Simulation summary

BaAu2SnS4 [C2221], N on S's site, site 8c at 0.22 0.32 0.01
functional: r2SCAN+rVV10 with HSE06 band edges
remark: further charges may be stable
acceptor ionization energy (-1/0): 0.25 eV
transition level ε(-1/0) measured down from the CBM: 1.23 eV

M'-YTaO4 [P2/c], Ta_i defect
functional: r2SCAN with HSE06 band edges
transition level ε(+4/+5) measured from the VBM: 2.62 eV
transition level ε(+4/+5) measured down from the CBM: 3.06 eV
transition level ε(+3/+4) measured from the VBM: 2.96 eV
transition level ε(+3/+4) measured down from the CBM: 2.72 eV
transition level ε(+2/+3) measured from the VBM: 3.18 eV
transition level ε(+2/+3) measured down from the CBM: 2.49 eV

skutterudite Co2Ge3S3 (11-20), top layer Ge2S2, then Co4Ge2S2, from the bulk band edges
functional: r2SCAN meta-GGA
ionization potential (IP): 4.87 eV

zircon-type LuVO4, Vac_Lu defect
functional: r2SCAN with HSE06 band edges
remark: further charges may be stable
emission linewidth at 300 K for electron capture by the -2 charge state: 0.53 eV

rock-salt MnN [Fm-3m], dilute solid solution of bismuth
functional: r2SCAN meta-GGA
remark: it replaces Mn
dissolution enthalpy under solute-saturated conditions: 5.34 eV
misfit volume ΔV: 18.5 Å³ per solute atom

strontium iridium oxide Sr2IrO4 [I4/mmm], (101) face, top layer Sr, then O
functional: r2SCAN meta-GGA
work function φ: 2.23 eV

antifluorite Mg2C (111), top layer Mg, then C
functional: r2SCAN meta-GGA
calculated energy gap at the surface: 1.11 eV

wurtz-stannite Ag2ZnSiS4, V_S defect, site 2a at 0 0.39 0.85, in the growth that favours it most
functional: r2SCAN with HSE06 band edges
charge-state +2 formation energy (EF at the VB maximum): 0.86 eV
charge-state +1 formation energy (EF at the VB maximum): 1.88 eV
charge-state 0 formation energy (EF at the VB maximum): 1.68 eV
charge-state -1 formation energy (EF at the VB maximum): 3.82 eV
charge-state -2 formation energy (EF at the VB maximum): 6.11 eV

monoclinic Ba2MgSi2O7, F_O defect, site 8f at 0.11 0.13 0.13, in the growth that favours it most
functional: r2SCAN with HSE06 band edges
charge-state +1 formation energy (EF at the VB maximum): -3.12 eV
charge-state -1 formation energy (EF at the VB maximum): 7.08 eV

scandium indium sulfide ScInS2 [P6_3/mmc], (0001) face, top layer half a plane of In, then S
functional: r2SCAN meta-GGA
outward displacement of the outermost In atoms relative to the slab centre: -0.42 angstrom

SrPdAs [P63/mmc], (0001) surface, ending in half a plane of Sr over PdAs
functional: r2SCAN meta-GGA
surface formation energy: 1.11 J/m^2

potassium praseodymium fluoride KPrF4 [Pnma], (001) face, top layer K, then F, from the bulk band edges
functional: r2SCAN meta-GGA
remark: 4f levels left out
conduction band minimum below the vacuum level: -0.96 eV

BaTeO3 [P2_1/m], V_O defect, site 2e at 0.85 0.25 0.89, in the growth that favours it most
functional: r2SCAN with HSE06 band edges
formation energy (EF = Eg/2): 1.03 eV

BaZnP2O7 [P-1], V_Zn defect
functional: r2SCAN with HSE06 band edges
emission linewidth at 300 K for electron capture by the -1 charge state: 0.82 eV

V3Ni [Pm-3n], dilute Al solute
functional: r2SCAN meta-GGA
remark: it replaces Ni
dissolution enthalpy under solute-saturated conditions: 0.38 eV
misfit volume ΔV: 3.5 Å³ per solute atom

copper niobium oxide Cu3Nb2O8 [P-1], copper diffusion via vacancies, ion charge: 2, path: the easiest that leads in all three directions
functional: r2SCAN on a learned potential's paths
energy barrier for 3D migration: 1.26 eV